{"compound": "W2MoReS8", "space_group": "P-6m2", "system": "under +4.5% shear between [1-100] and [11-20]", "method": "r2SCAN+D3(BJ)", "mean distance to the nearest neighbour [Å]": 2.384, "shortest distance from Mo to its first shell of neighbours [Å]": 2.385, "longest distance from Mo to its first shell of neighbours [Å]": 2.422}
{"compound": "Si2GeO6", "space_group": "C222", "system": "(001) in-plane biaxial strain of -2.4%, no out-of-plane cell relaxation", "method": "PBE", "mean distance to the nearest neighbour [Å]": 1.622, "shortest distance from Ge to its first shell of neighbours [Å]": 1.728, "longest distance from Ge to its first shell of neighbours [Å]": 1.728}
{"compound": "Ta3V3GaGe", "space_group": "R3", "system": "+1.5% biaxial strain in the (10-10) plane, other dimensions held", "method": "PBEsol", "mean distance to the nearest neighbour [Å]": 2.551, "shortest distance from V to its first shell of neighbours [Å]": 2.471, "longest distance from V to its first shell of neighbours [Å]": 3.197}
{"compound": "tetragonal BaTiO3", "space_group": "P4mm", "system": "(001) in-plane biaxial strain of +1%, no out-of-plane cell relaxation", "method": "PBEsol", "mean distance to the nearest neighbour [Å]": 2.098, "shortest distance from Ti to its first shell of neighbours [Å]": 1.834, "longest distance from Ti to its first shell of neighbours [Å]": 2.236}
{"compound": "Ba2SbNbS6", "space_group": "P-3m1", "system": "using the Ba2SbNbSe6 cell parameters", "method": "PBEsol", "mean distance to the nearest neighbour [Å]": 2.649, "mean distance from the S site to its 2 nearest neighbours [Å]": 2.589}
{"compound": "Cd2Zn2SeSTe2", "space_group": "P3m1", "system": "using the Hg2Zn2SeSTe2 cell parameters", "method": "PBEsol", "mean distance to the nearest neighbour [Å]": 2.504, "mean distance from the Cd site to its 4 nearest neighbours [Å]": 2.658}
{"compound": "YNbPdZn", "space_group": "Pm", "system": "using the YNbNiZn cell parameters", "method": "PBE", "mean distance to the nearest neighbour [Å]": 2.671, "mean distance from the Pd site to its 5 nearest neighbours [Å]": 2.675}
{"compound": "PtPdNi2Ge4", "space_group": "Pm", "system": "(001) in-plane biaxial strain of +2%, no out-of-plane cell relaxation", "method": "r²SCAN", "mean distance to the nearest neighbour [Å]": 2.443, "shortest distance from Pt to its first shell of neighbours [Å]": 2.429, "longest distance from Pt to its first shell of neighbours [Å]": 2.962}